amorphous C:H (5 at.% H, 3.118 g/cc) by r2SCAN+rVV10 (remark: a learned potential made the glass) => Young's modulus 732 GPa, mean coordination 3.75, mean bond length 1.522 Å, formation energy 0.584 eV/atom, pressure 11 GPa
amorphous SiC0.673N0.367 (2.359 g/cc) by r2SCAN+rVV10 (remark: a learned potential made the glass) => Young's modulus 179 GPa, mean bond length 1.894 Å, formation energy -0.0464 eV/atom, pressure -9.3 GPa
amorphous C:H (40 at.% H, 1.737 g/cc) by r2SCAN+rVV10 (remark: a learned potential made the glass) => Young's modulus 101 GPa, mean coordination 3.27, mean bond length 1.448 Å, formation energy 0.161 eV/atom, pressure 4.8 GPa
amorphous boron-carbon (32 at.% B and 68 at.% C, 2.207 g/cc) by r2SCAN+rVV10 (remark: a learned potential made the glass) => Young's modulus 268 GPa, mean coordination 3.50, mean bond length 1.549 Å, formation energy 0.466 eV/atom, pressure -2.1 GPa
amorphous silicon-boron-oxygen-hydrogen (10 at.% Si, 35 at.% B, 9 at.% O and 46 at.% H, 1.782 g/cc) by r2SCAN+rVV10 (remark: a learned potential made the glass) => Young's modulus 68.4 GPa, mean coordination 4.66, mean bond length 1.757 Å, formation energy -0.310 eV/atom, pressure 6.3 GPa
amorphous boron-carbon-nitrogen (15 at.% B, 70 at.% C and 15 at.% N, 3.295 g/cc) by r2SCAN+rVV10 (remark: a learned potential made the glass) => Young's modulus 760 GPa, mean coordination 3.84, mean bond length 1.534 Å, formation energy 0.340 eV/atom, pressure 16 GPa
amorphous C:H (34 at.% H, 1.743 g/cc) by r2SCAN+rVV10 (remark: a learned potential made the glass) => Young's modulus 107 GPa, mean coordination 3.20, mean bond length 1.436 Å, formation energy 0.191 eV/atom, pressure 2.2 GPa
amorphous C84Si10H6 at 2.909 g/cm³ by r2SCAN+rVV10 (remark: a learned potential made the glass) => Young's modulus 438 GPa, mean coordination 3.64, mean bond length 1.606 Å, formation energy 0.564 eV/atom, pressure 9.4 GPa
amorphous Si0.494C0.506:H (21 at.% H, 2.550 g/cc) by r2SCAN+rVV10 (remark: a learned potential made the glass) => Young's modulus 234 GPa, mean bond length 1.904 Å, formation energy 0.0535 eV/atom, pressure -3.1 GPa
amorphous Si0.462C0.327N0.212:H (48 at.% H, 2.296 g/cc) by r2SCAN+rVV10 (remark: a learned potential made the glass) => Young's modulus 129 GPa, mean bond length 1.799 Å, formation energy -0.213 eV/atom, pressure 11 GPa
amorphous SiBC10.5 (2.232 g/cc) by r2SCAN+rVV10 (remark: a learned potential made the glass) => Young's modulus 228 GPa, mean coordination 3.25, mean bond length 1.555 Å, formation energy 0.571 eV/atom, pressure -2.6 GPa
amorphous B35H35C30 at 1.384 g/cm³ by r2SCAN+rVV10 (remark: a learned potential made the glass) => Young's modulus 64.0 GPa, mean coordination 4.17, mean bond length 1.650 Å, formation energy 0.119 eV/atom, pressure -0.67 GPa
amorphous boron-carbon (34 at.% B and 66 at.% C, 2.006 g/cc) by r2SCAN+rVV10 (remark: a learned potential made the glass) => Young's modulus 214 GPa, mean coordination 3.38, mean bond length 1.545 Å, formation energy 0.467 eV/atom, pressure -2.3 GPa
amorphous SiC0.667 (2.644 g/cc) by r2SCAN+rVV10 (remark: a learned potential made the glass) => Young's modulus 218 GPa, mean bond length 2.020 Å, formation energy 0.214 eV/atom, pressure -6.8 GPa
amorphous B0.534N0.466:H (12 at.% H, 2.816 g/cc) by r2SCAN+rVV10 (remark: a learned potential made the glass) => Young's modulus 420 GPa
amorphous C65B18N17 at 2.935 g/cm³ by r2SCAN+rVV10 (remark: a learned potential made the glass) => Young's modulus 503 GPa, mean coordination 3.43, mean bond length 1.494 Å, formation energy 0.245 eV/atom, pressure 15 GPa
amorphous Si0.221C0.632N0.147:H (5 at.% H, 3.025 g/cc) by r2SCAN+rVV10 (remark: a learned potential made the glass) => Young's modulus 349 GPa, mean coordination 3.57, mean bond length 1.647 Å, formation energy 0.163 eV/atom, pressure 15 GPa
amorphous SiC2.6N0.4 (3.019 g/cc) by r2SCAN+rVV10 (remark: a learned potential made the glass) => Young's modulus 343 GPa, mean coordination 3.59, mean bond length 1.681 Å, formation energy 0.288 eV/atom, pressure 8.2 GPa
amorphous Si0.105C0.895:H (5 at.% H, 2.803 g/cc) by r2SCAN+rVV10 (remark: a learned potential made the glass) => Young's modulus 405 GPa, mean coordination 3.57, mean bond length 1.603 Å, formation energy 0.552 eV/atom, pressure 4.6 GPa
amorphous boron-carbon-nitrogen (24 at.% B, 61 at.% C and 15 at.% N, 3.048 g/cc) by r2SCAN+rVV10 (remark: a learned potential made the glass) => Young's modulus 598 GPa, mean coordination 3.73, mean bond length 1.535 Å, formation energy 0.228 eV/atom, pressure 14 GPa
amorphous SiC5.667 (2.808 g/cc) by r2SCAN+rVV10 (remark: a learned potential made the glass) => Young's modulus 373 GPa, mean coordination 3.55, mean bond length 1.644 Å, formation energy 0.578 eV/atom, pressure 2.6 GPa
amorphous C57N19Si16B8 at 2.788 g/cm³ by r2SCAN+rVV10 (remark: a learned potential made the glass) => Young's modulus 308 GPa, mean coordination 3.36, mean bond length 1.594 Å, formation energy 0.0212 eV/atom, pressure 3.2 GPa
amorphous B0.677C0.323:H (35 at.% H, 2.160 g/cc) by r2SCAN+rVV10 (remark: a learned potential made the glass) => Young's modulus 266 GPa, mean coordination 5.05, mean bond length 1.687 Å, formation energy 0.213 eV/atom, pressure 17 GPa
amorphous H48B18N18C16 at 2.322 g/cm³ by r2SCAN+rVV10 (remark: a learned potential made the glass) => Young's modulus 253 GPa, mean coordination 3.77, mean bond length 1.518 Å, formation energy -0.161 eV/atom, pressure 31 GPa